Calculated properties

With ωB97M-V with measured sublimation enthalpies, we obtain for the reaction Ru(cymene)(chd)(g) + 5 CH3CH2OH(g) → Ru(s) + 5 CH3CHO(g) + 8 C2H4(g) (chd: 1,3-cyclohexadiene, cymene: p-cymene) (remark: this method missed its lab check) a change in enthalpy on reaction, ΔH, at 298 K of 6.27 eV.